First-principles data

CaGa2As2 (R-3m) was studied in GW (G₀W₀@r²SCAN), where its calculated band gap equals 0.55 eV.